Simulation summary

[r²SCAN+rVV10 with HSE06 band edges] Hf3ZrS8 (R-3m), interstitial H, in the growth that favours it most: formation energy at the VBM for charge state +1 = -0.09 eV, formation energy at the VBM for charge state 0 = 1.59 eV, formation energy at the VBM for charge state -1 = 3.28 eV
[r²SCAN+rVV10] AlIn2Sb3 (I-4m2), (001) surface plane, terminated by a half-occupied layer of In over Sb and In and, on the other side, terminated by a half-occupied layer of In over Sb and Al: surface energy γ̄ (mean of top and bottom surfaces) = 0.73 J/m², energy of the lowest unoccupied surface state below the CBM = 0.12 eV, mean direction-averaged surface stress (tensile positive) = 0.5 N/m